When the gas-phase dissociation MeN=CH2 → CH3NCH + H (parent molecule: N-methylmethanimine) is calculated with ωB97M-V//ωB97X-D3(BJ) (remark: not checked against measurements), the bond dissociation energy at 0 K is 4.10 eV.

We ran PBE0-D3(BJ)//ωB97X-D3(BJ) on the reaction COF2(g) → FCO(g) + F(g) (remark: not checked against measurements) and found that its bond dissociation energy at 0 K is 5.16 eV.

When the gas-phase dissociation AlH(iBu) → Al(iBu) + H is calculated with ωB97M-V//ωB97X-D3(BJ) (remark: not checked against measurements), the bond dissociation energy at 0 K is 1.91 eV.

We ran B2GP-PLYP-D3(BJ)//ωB97X-D3(BJ) on the gas-phase dissociation CF3OCHF2 → CF3O + CHF2 (parent molecule: difluoromethyl trifluoromethyl ether) (remark: not checked against measurements) and found that its bond dissociation energy at 0 K is 4.41 eV.

We ran CCSD(T)//ωB97X-D3(BJ) on the gas-phase dissociation SnMeBr3 → SnBr3 + CH3 (remark: not checked against measurements) and found that its bond dissociation energy at 0 K is 2.82 eV.

We ran r2SCAN-D4//ωB97X-D3(BJ) on the gas-phase dissociation AlCl3(NMe3) → AlCl2(NMe3) + Cl (remark: not checked against measurements) and found that its bond dissociation energy at 0 K is 5.29 eV.

When the gas-phase dissociation SiHMe(OEt)2 → SiH(OEt)2 + CH3 is calculated with ωB97M-V//ωB97X-D3(BJ) (remark: not checked against measurements), the bond dissociation energy at 0 K is 4.12 eV.

When the gas-phase dissociation SiF3(OEt) → SiF3 + OEt is calculated with r2SCAN-D4//ωB97X-D3(BJ) (remark: not checked against measurements; a structure keeps a stray imaginary mode), the bond dissociation energy at 0 K is 5.04 eV.

We ran CCSD(T)//ωB97X-D3(BJ) on the gas-phase dissociation Al(MeCp)Me → AlMe + MeCp (remark: not checked against measurements) and found that its bond dissociation energy at 0 K is 1.91 eV.

We ran PBE0-D3(BJ)//ωB97X-D3(BJ) on ZnH → Zn + H (gas phase) (remark: not checked against measurements) and found that its bond dissociation energy at 0 K is 0.91 eV.

We ran PBE0-D3(BJ)//ωB97X-D3(BJ) on AlH → Al + H (gas phase) (remark: not checked against measurements) and found that its bond dissociation energy at 0 K is 2.88 eV.

When the reaction RhCl3(g) → RhCl2(g) + Cl(g) is calculated with CCSD(T)//ωB97X-D3(BJ) (remark: not checked against measurements; a ground state's spin is unsure), the bond dissociation energy at 0 K is 2.06 eV.

When the gas-phase dissociation Ru(allyl)Br(CO)3 → Ru(allyl)(CO)3 + Br is calculated with B2GP-PLYP-D3(BJ)//ωB97X-D3(BJ) (remark: not checked against measurements), the bond dissociation energy at 0 K is 3.02 eV.

When the gas-phase dissociation IrMeCl2 → IrMeCl + Cl is calculated with PBE0-D3(BJ)//ωB97X-D3(BJ) (remark: not checked against measurements; a ground state's spin is unsure), the bond dissociation energy at 0 K is 3.71 eV.

When the gas-phase dissociation InH(OMe)2 → In(OMe)2 + H is calculated with CCSD(T)//ωB97X-D3(BJ) (remark: not checked against measurements), the bond dissociation energy at 0 K is 2.92 eV.

We ran ωB97M-V//ωB97X-D3(BJ) on the gas-phase dissociation IrO2H → IrO2 + H (remark: not checked against measurements) and found that its bond dissociation energy at 0 K is 3.40 eV.